First-principles data

NpAl3 in No. 221, neutral Al vacancy, 32-atom cell / GGA-PBEsol (remark: not the ground state) / D(E) averaged from about 0.4 eV below to about 0.4 eV above E_F 1.725 states/eV per atom / spin polarisation of the electronic states near the Fermi level 66.09 % / total spin magnetic moment of the cell 32.06 μB / largest atomic spin magnetic moment 3.429 μB